Simulation summary

With r2SCAN molecular dynamics, we obtain for the recoil ejection of Hf from the surface of monoclinic HfO2(-111), OH-terminated with 2.3 terminal and 2.3 bridging groups per nm², where Cl substitutes for OH at 3.1 per nm² (kick along the outward normal to the Hf atom, which has 5 Hf-O and 2 Hf-Cl bonds to the surface and lies 1.83 Å below the highest atom, 1.31 nm² cell at 0 K, one trajectory after a recoil of 20.13 eV, the departing fragment being the kicked atoms with any ligands that hung on them, less any that have broken away) a kinetic energy of the departing fragment along the normal (at 167.8 fs) of 0.40 eV, a kinetic energy of the departing fragment along the normal (at 215.8 fs) of 1.82 eV, a kinetic energy of the departing fragment along the normal (at 253.3 fs) of 1.59 eV and a kinetic energy of the departing fragment along the normal (at 292.3 fs) of 1.35 eV.
Calculations on the recoil ejection of Cu from the surface of initially bare Cu(110), then modified (added Cl: 8.4 per nm²) (kick along the outward normal to the Cu atom, which has 7 Cu-Cu and 2 Cu-Cl bonds to the surface and lies 1.82 Å below the highest atom, 0.72 nm² cell at 0 K, one trajectory after a recoil of 6.24 eV, the departing fragment being the kicked atoms with any ligands that hung on them, less any that have broken away) with r2SCAN molecular dynamics yield a kinetic energy of the departing fragment along the normal (at 105.14 fs) of 1.55 eV, a kinetic energy of the departing fragment along the normal (at 131.29 fs) of 1.06 eV and a kinetic energy of the departing fragment along the normal (at 162.55 fs) of 0.56 eV.
With r2SCAN molecular dynamics, we obtain for the recoil ejection of WO from the surface of initially clean W(110) with 3.5 O atoms added per nm² (outward-normal kick to the whole WO group incl. shared ligands, 10 W-W and 2 O-W bonds to the surface, W 1.15 Å below the highest atom, 0.85 nm² cell, 0 K, single trajectory at 11.77 eV recoil, departing fragment = kicked atoms plus ligands still attached, minus any that broke away) a kinetic energy of the departing fragment along the normal (at 195.16 fs) of 0.77 eV, a kinetic energy of the departing fragment along the normal (at 267.15 fs) of 0.46 eV and a kinetic energy of the departing fragment along the normal (at 363.15 fs) of 0.28 eV.
Calculations on the recoil ejection of SiCl from the surface of β-Si3N4(0001) functionalized with 6.0 Cl/nm² and 6.0 NH/nm² (SiCl launched outward along the surface normal with 33.22 eV, all its atoms at one velocity, 3 Si-N surface bonds, Si 1.80 Å below the highest atom, 1.50 nm² cell at 0 K, single run, the outgoing fragment being the kicked atoms with any ligands still hanging on, minus any that broke away) with r2SCAN molecular dynamics yield a kinetic energy of the departing fragment along the normal (at 5.39 fs) of 30.80 eV, a kinetic energy of the departing fragment along the normal (at 10.87 fs) of 26.44 eV, a kinetic energy of the departing fragment along the normal (at 16.49 fs) of 22.51 eV, a kinetic energy of the departing fragment along the normal (at 23.2 fs) of 19.49 eV, a kinetic energy of the departing fragment along the normal (at 29.08 fs) of 17.99 eV and a kinetic energy of the departing fragment along the normal (at 36.12 fs) of 16.55 eV.
With r2SCAN molecular dynamics, we obtain for the recoil ejection of InF from the surface of initially bare amorphous InGaZnO4, then modified (O replaced by 2 F: 7.7 per nm²) (kick along the outward normal to the group InF as a whole with ligands that it shared with its neighbours, which has 2 In-O, 3 In-F and 1 F-Zn bonds to the surface and whose In lies 1.78 Å below the highest atom, 1.16 nm² cell at 0 K, one trajectory after a recoil of 9.486 eV, the departing fragment being the kicked atoms with any ligands that hung on them, less any that have broken away) (remark: may be off, as the trajectory didn't conserve energy well; a learned potential made the glass) a kinetic energy of the departing fragment along the normal (at 157.57 fs) of 1.04 eV, a kinetic energy of the departing fragment along the normal (at 214.37 fs) of 0.41 eV and a kinetic energy of the departing fragment along the normal (at 289.99 fs) of 0.38 eV.
With r2SCAN molecular dynamics, we obtain for the recoil ejection of MoN from the surface of initially clean Mo(100) with 1.3 N atoms added per nm² (outward-normal kick to the whole MoN group incl. shared ligands, 9 Mo-Mo and 4 N-Mo bonds to the surface, Mo 0.60 Å below the highest atom, 0.79 nm² cell, 0 K, single trajectory at 8.047 eV recoil, departing fragment = kicked atoms plus ligands still attached, minus any that broke away) a kinetic energy of the departing fragment along the normal (at 15.04 fs) of 6.28 eV, a kinetic energy of the departing fragment along the normal (at 30.85 fs) of 4.09 eV, a kinetic energy of the departing fragment along the normal (at 53.29 fs) of 2.49 eV, a kinetic energy of the departing fragment along the normal (at 75.75 fs) of 2.96 eV, a kinetic energy of the departing fragment along the normal (at 101.01 fs) of 1.30 eV and a kinetic energy of the departing fragment along the normal (at 145.92 fs) of 1.14 eV.
With r2SCAN molecular dynamics, we obtain for the recoil ejection of Cl from the surface of SiO2(0001) (α-quartz) with 9.7 geminal silanols/nm², post-modified with 4.2 HCl/nm² (kick along the outward normal to the Cl atom, which has no covalent bonds to the surface and lies 1.03 Å below the highest atom, 1.44 nm² cell at 0 K, one trajectory after a recoil of 2.07 eV, the departing fragment being the kicked atoms with any ligands that hung on them, less any that have broken away) (remark: may be off, as the trajectory didn't conserve energy well) a kinetic energy of the departing fragment along the normal (at 155.8 fs) of 0.41 eV, a kinetic energy of the departing fragment along the normal (at 193.09 fs) of 0.23 eV, a kinetic energy of the departing fragment along the normal (at 243.39 fs) of 0.13 eV, a kinetic energy of the departing fragment along the normal (at 294.81 fs) of 0.19 eV, a kinetic energy of the departing fragment along the normal (at 342.34 fs) of 0.16 eV and a kinetic energy of the departing fragment along the normal (at 394.16 fs) of 0.19 eV.
Calculations on the recoil ejection of AlO from the surface of initially clean Al(111) with 7.3 O atoms added per nm² (AlO with its shared ligands kicked outward normal to the surface, its Al bonded to 8 surface Al and 1 surface O atoms, its O atoms making 2 bonds to surface Al, Al 0.70 Å under the uppermost atom, 0.83 nm², 0 K, one run at 11.66 eV recoil, fragment being the kicked atoms carrying any ligands that held on, minus any that split away) with r2SCAN molecular dynamics yield a kinetic energy of the departing fragment along the normal (at 72.67 fs) of 1.32 eV, a kinetic energy of the departing fragment along the normal (at 96.2 fs) of 1.00 eV, a kinetic energy of the departing fragment along the normal (at 123.93 fs) of 0.39 eV and a kinetic energy of the departing fragment along the normal (at 159.97 fs) of 0.47 eV.